Calculated properties

With DFT (r2SCAN), we obtain for an In atom (with a share of the trapped electrons; neighbours O at 2.06, 2.15, 2.30 and 2.40 Å; H at 1.75 Å; nearest metal Ga at 3.24 Å; 1.75 Å from the defect) at an O vacancy holding one H (charge -1; as H on metal; the missing O was bonded to 3 In; nearest metals Ga at 1.6 Å, In at 2.1 Å, In at 2.1 Å, In at 2.2 Å and In at 3.9 Å) in In-Ga-Zn oxide (amorphous, 10:1:1 metal atomic ratio) (remark: such values missed their lab check, which had only other elements; a learned potential made the glass; it may ionize in a larger cell; metals trap two of the electrons, and in HSE06 such forms are almost never as stable as charge +1) a quadrupole coupling constant C_Q of ¹¹⁵In of -481 MHz and a quadrupolar asymmetry parameter ηQ of 0.30.
With DFT (r2SCAN), we obtain for an In atom (bonded to 6 O; 3.39 Å from the defect) at interstitial H (charge +1; as a hydroxyl; nearest metals Ga at 2.4 Å, Zn at 2.4 Å, In at 3.1 Å, Ga at 3.3 Å and Ga at 3.3 Å) in amorphous InGaZnO4 of low density (5.24 g/cm³) (remark: such values missed their lab check, which had only other elements; a learned potential made the glass) a quadrupole coupling constant C_Q of ¹¹⁵In of 185 MHz and a quadrupolar asymmetry parameter ηQ of 0.50.
Calculations on an In atom (bonded to 6 O at 2.07 to 2.33 Å) in amorphous-phase In2O3 (defect-free, quenched sample 4) with HSE06 on r2SCAN geometries (remark: such values missed their lab check, which had only other elements; a learned potential made the glass) yield a quadrupole coupling constant C_Q of ¹¹⁵In of -215 MHz.
Calculations on an In atom (bonded to 5 O; 3.92 Å from the defect) at an O vacancy (charge 0; the missing O was bonded to 1 In, 2 Ga and 1 Zn; nearest metals Ga at 1.5 Å, In at 1.9 Å, Zn at 2.0 Å, Ga at 2.4 Å and In at 3.2 Å) in In-Ga-Zn oxide (amorphous, 2:1:3 metal atomic ratio) with HSE06 on r2SCAN geometries (remark: such values missed their lab check, which had only other elements; a learned potential made the glass) yield a quadrupole coupling constant C_Q of ¹¹⁵In of 315 MHz.
Calculations on an In atom (bonded to 6 O; 3.00 Å from the defect) at interstitial H (charge -1; as a hydroxyl; nearest metals In at 2.3 Å, Zn at 2.5 Å, In at 2.6 Å, Zn at 2.8 Å and In at 2.9 Å) in In-Ga-Zn oxide (amorphous, 4:2:3 metal atomic ratio) with HSE06 on r2SCAN geometries (remark: such values missed their lab check, which had only other elements; a learned potential made the glass; metals trap two of the electrons, and in HSE06 such forms are almost never as stable as charge +1; includes a lasting rearrangement of the glass; the sign means little, as η is near 1) yield a quadrupole coupling constant C_Q of ¹¹⁵In of 175 MHz.
With DFT (r2SCAN), we obtain for an In atom (bonded to 5 O; 3.57 Å from the defect) at interstitial H (charge -1; as H on metal; nearest metals In at 1.9 Å, Zn at 2.0 Å, In at 2.0 Å, Ga at 3.2 Å and In at 3.5 Å) in In-Ga-Zn oxide (amorphous, 4:1:1 metal atomic ratio) (remark: such values missed their lab check, which had only other elements; a learned potential made the glass; usually not the lowest form at this charge) a quadrupole coupling constant C_Q of ¹¹⁵In of -155 MHz and a quadrupolar asymmetry parameter ηQ of 0.33.
Calculations on an In atom (bonded to 4 O; 2.99 Å from the defect) at an O vacancy (charge 0; the missing O was bonded to 3 In and 1 Zn; nearest metals In at 1.8 Å, Zn at 2.4 Å, In at 2.6 Å, In at 2.7 Å and In at 3.0 Å) in amorphous In-Zn oxide (In:Zn = 5:1) with HSE06 on r2SCAN geometries (remark: such values missed their lab check, which had only other elements; a learned potential made the glass; it may ionize in a larger cell) yield a quadrupole coupling constant C_Q of ¹¹⁵In of 300 MHz.
Calculations on an In atom (bonded to 6 O; 3.87 Å from the defect) at interstitial H (charge -1; as H on metal; nearest metals Zn at 1.7 Å, In at 1.9 Å, Zn at 3.2 Å, Ga at 3.3 Å and Ga at 3.3 Å) in In-Ga-Zn oxide (amorphous, 1:1:2 metal atomic ratio) with HSE06 on r2SCAN geometries (remark: such values missed their lab check, which had only other elements; a learned potential made the glass; usually not the lowest form at this charge) yield a quadrupole coupling constant C_Q of ¹¹⁵In of 353 MHz.
Calculations on an In atom (bonded to 5 O; 2.74 Å from the defect) at interstitial H (charge +1; as a hydroxyl; nearest metals Ga at 2.5 Å, In at 2.7 Å, Ga at 2.8 Å, Zn at 2.8 Å and In at 2.9 Å) in In-Ga-Zn oxide (amorphous, 2:2:1 metal atomic ratio) with HSE06 on r2SCAN geometries (remark: such values missed their lab check, which had only other elements; a learned potential made the glass; the sign means little, as η is near 1) yield a quadrupole coupling constant C_Q of ¹¹⁵In of 280 MHz.
With DFT (r2SCAN), we obtain for an In atom (bonded to 6 O at 2.07 to 2.36 Å) in amorphous In-Ga-Zn oxide (In:Ga:Zn = 3:1:2) (defect-free, quenched sample 6) (remark: such values missed their lab check, which had only other elements; a learned potential made the glass) a quadrupole coupling constant C_Q of ¹¹⁵In of 138 MHz and a quadrupolar asymmetry parameter ηQ of 0.72.
Calculations on an In atom (bonded to 6 O; 3.24 Å from the defect) at an O vacancy holding one H (charge +1; as H on metal; the missing O was bonded to 3 In; nearest metals In at 2.0 Å, In at 2.1 Å, In at 2.2 Å, In at 3.2 Å and Ga at 3.6 Å) in amorphous In-Ga-Zn oxide (In:Ga:Zn = 3:1:1) with LAK on r2SCAN geometries (remark: such values missed their lab check, which had only other elements; a learned potential made the glass) yield a quadrupole coupling constant C_Q of ¹¹⁵In of 207 MHz.
Calculations on an In atom (bonded to 6 O; 2.61 Å from the defect) at interstitial H (charge +1; as a hydroxyl; nearest metals Zn at 2.4 Å, Ga at 2.5 Å, In at 2.6 Å, In at 2.9 Å and Ga at 3.0 Å) in In-Ga-Zn oxide (amorphous, 3:2:1 metal atomic ratio) with HSE06 on r2SCAN geometries (remark: such values missed their lab check, which had only other elements; a learned potential made the glass) yield a quadrupole coupling constant C_Q of ¹¹⁵In of -152 MHz.